rhombohedral BiSbTe3 (R3m), biaxial ε_∥ = -2.25%, (0001) plane by CHGNet 0.3.0+D3(BJ) (machine-learned potential) -> lowest zone-centre optic mode frequency (negative when imaginary) 19.44 1/cm
GaBN2 (Aem2) by r2SCAN+rVV10 (remark: doubtful) -> harmonic average of the effective mass of holes over crystal directions 1.182 m₀
ST12 germanium by DFT (LDA) (remark: doubtful: it includes the strain energy of another functional's geometry) -> relative energy vs. the P63/mmc polymorph 96.67 meV per atom
orthorhombic Hg2ZnS2Se (Imm2) by Stillinger-Weber (force field) -> Hill shear modulus 26.46 GPa, modulus of elasticity (Hill average) 70.45 GPa
monoclinic ordered Hf0.5Zr0.5O2 (Pc) by DFT (PBEsol) -> average electron effective mass 1.89 m₀
rhombohedral ordered CdS0.8Se0.2 (R3m), biaxial ε_∥ = +1.6%, (10-10) plane by SevenNet-l3i5 (machine-learned potential) -> mean atomic volume 27.3 A^3/atom
trigonal In3GaAl2N6 (P3m1), +1.5% strain along the [1-100] axis, no transverse cell relaxation by PET-MAD-S 1.6+D3(BJ) (machine-learned potential) -> strain energy E_s 2.442 meV per atom, tension-positive uniaxial stress 4.014 GPa
Sn2SSe, sheet by LAK -> harmonic average of the effective mass of holes over crystal directions 0.208 m₀